Q: What does DFT (PBEsol) give for Zn<sub>Al</sub> in tetragonal NiAl<sub>2</sub> (space group I4/mmm) (substituted fraction x = 1/18)?
A: The electronic density of states near the Fermi level (within about 0.4 eV) is 0.263 states/eV per atom.

Q: What does PET-OMat-S+D3(BJ) (machine-learned potential) give for Cl<sub>Se</sub> in NaCl-type strontium selenide (substituted fraction x = 1/16)?
A: The energy of substitution is -0.26 eV.

Q: What does SevenNet-l3i5+D3(BJ) (machine-learned potential) give for As<sub>Se</sub> (next to 6 Sb) in monoclinic BiSb<sub>3</sub>Se<sub>3</sub>Te<sub>3</sub> (space group Cm) (substituted fraction x = 1/9)?
A: The energy of substitution is 0.70 eV.

Task: estimate the r2SCAN meta-GGA result for O substituting for N (site 6 of 6) in In2Ga3AlN6 (space group P3m1) (1 in 24) (remark: doubtful).
Answer: energy of substitution -1.42 eV

Q: What does LDA (VWN) give for Sb<sub>Se</sub> (site 4 of 4) in monoclinic SnSSe (space group Cm) (substituted fraction x = 1/8)?
A: The calculated occupied-unoccupied gap is 0.000 eV.

Q: What does DFT (PBEsol) give for orthorhombic Ge<sub>2</sub>N<sub>2</sub>O (010) (space group Cmc2<sub>1</sub>) (8.8-Å-thick slab) (remark: doubtful: it includes the strain energy of another functional's geometry)?
A: The E<sub>surf</sub> is 1.57 J/m².

Task: estimate the rSCAN result for neutral v<sub>Hf</sub> in cubic HfPtSi (space group F-43m) (24-atom supercell, referenced to the pure elements) (remark: doubtful: it includes the strain energy of another functional's geometry).
Answer: defect formation energy 5.33 eV

Q: What does DFT (PBE) give for tetragonal BaNi<sub>2</sub>As<sub>2</sub> (100) (space group I4/mmm) (8.3-Å-thick slab)?
A: The electronic density of states near the Fermi level (within about 0.2 eV) is 0.865 states/eV per atom.